4H-silicon carbide (P63mc), vanadium dopant on a Si site paired with a Cl dopant on a C site, 4H polytype, charge +2, spin 1, on the quasi-cubic site of C and the quasi-cubic site of Si, about C3v symmetry, nucleus: Si with 4 C at 1.89 to 1.96 Å, 4.37 Å from the atom with the most spin by r²SCAN on HSE06 geometries (remark: the isotropic part lacks core polarization) → ²⁹Si a_iso 1.83 MHz, axial spin-dipolar term b of the ²⁹Si A-tensor (A∥ = a_iso + 2b) 0.15 MHz
a-Ga-Zn-O (cation ratio Ga:Zn = 1:5), O atom (bonded to 1 Ga and 3 Zn; 3.20 Å from the defect) at interstitial H (charge -1; as a hydroxyl; nearest metals Zn at 2.5 Å, Zn at 2.6 Å, Zn at 2.7 Å, Zn at 2.8 Å and Zn at 2.9 Å) by r2SCAN (remark: such values missed their lab check; a learned potential made the glass; metals trap two of the electrons, and in HSE06 such forms are almost never as stable as charge +1; includes a lasting rearrangement of the glass) → nuclear quadrupole coupling constant C_Q of ¹⁷O -3.36 MHz, ηQ 0.67